Computed values

Within B3LYP, TiSi2O6 (space group No. 21) (at a pressure of 3 GPa) is found to have a calculated lowest direct bandgap of 6.406 eV.

AlB7N8 (space group No. 42) was studied in MACE-MPA-0+D3(BJ) (machine-learned potential) (remark: doubtful: it relaxed to a cell whose proportions differ from the given one's by over 8%), where its E_f equals -1.1 eV/atom.

yttrium monoaluminate (space group No. 155) (at a pressure of 4 GPa) was studied in mBJ, where its calculated energy band gap equals 5.9 eV.

Within PBE, HgGeSe2 (space group Pmn21) (-2.4% biaxial strain in the (001) plane) (remark: doubtful: it relaxed to a cell whose proportions differ from the given one's by over 8%) is found to have an electron band mass of 0.32 m₀.

Within optB88-vdW, CuSnO2 (space group No. 99) is found to have a bulk modulus B0 of 41 GPa.

Within PW91, MnNiAl2 (space group No. 123) is found to have a near-Fermi-level density of states (DOS, window half-width ≈ 0.2 eV) of 0.453 states/eV per atom, a ⟨vF⟩ of 4.392 10⁵ m/s, a spin polarization P close to the Fermi level of -22.31 % and a maximum site-projected spin moment of 2.185 μ_B.

Ga4PAs2Sb (space group Pmm2) was studied in PBEsol, where its Hill-averaged shear modulus GH equals 41.13 GPa, its polycrystalline Young's modulus (Hill) equals 102.6 GPa, its Poisson's ratio (Hill) equals 0.247, its Vickers hardness HV from an empirical formula equals 6.210 GPa and its longitudinal wave velocity of the polycrystalline aggregate equals 4.870 km/s.

MgPbHfTiO6 (space group F-43m) was studied in PBEsol, where its E_f equals -2.5 eV/atom.

h-boron nitride (space group No. 194) (uniaxial strain ∥ [1-100]: +2%) was studied in LDA (remark: doubtful), where its mh* (harmonic average over directions) equals 0.910 m₀.

Pb2HfSnO6 (space group No. 99) (+1% biaxial strain in (001), no Poisson relaxation) was studied in PBEsol, where its mean NN distance equals 2.148 angstrom, its minimum first-shell distance around Sn equals 2.001 angstrom and its first-shell Sn bond distance (max.) equals 2.103 angstrom.

Within GFN1-xTB (tight binding), InGa5As6 (space group No. 156) (uniaxial strain ∥ [0001]: -3%) is found to have a cell volume per atom of 24 A^3/atom.

MoSiC2 (space group No. 186) ((0001) plane strained biaxially by +2%) was studied in PW91, where its E_strained − E_unstrained equals 12.46 meV per atom and its average in-plane normal stress (+ tensile, − compressive) equals 8.317 GPa.

Within SevenNet-l3i5 (machine-learned potential), TiHfCN (space group No. 123) is found to have a bulk modulus B0 of 267 GPa.

Ga5AlAs5Bi (space group P3m1) was studied in GFN1-xTB (tight binding), where its elastic stiffness coefficient c44 equals 18.72 GPa, its Poisson's ratio (Hill) equals 0.296, its longitudinal wave velocity of the polycrystalline aggregate equals 4.030 km/s, its aggregate shear-wave velocity VS equals 2.168 km/s and its θD from the mean sound velocity equals 244.2 K.

Within PBE, titanium(IV) oxide (anatase) (uniaxial strain ∥ [001]: -0.75%) is found to have a mean transverse strain ε_trans of 0.223 %.

Bi2Te2Se (space group R3m) (+1.6% uniaxial strain along [1-100]) was studied in PBE+D3(BJ), where its mh* (harmonic average over directions) equals 0.093 m₀, its E_strained − E_unstrained equals 1.235 meV per atom and its axial stress under uniaxial loading (tensile positive) equals 0.799 GPa.